| Compound | Space group | Theory | Calculated Eg [eV] | experiment |
|---|---|---|---|---|
| hexagonal Ca1 Na1 Sb1 | P-62m | GW (G0W0 from r²SCAN) | 1.97 | - |
| orthorhombic Ba1 Ce1 O3 | Imma | r²SCAN | 2.50 | Ba1 Ce1 O3 (perovskite, Pnma): band gap = 3.2 eV |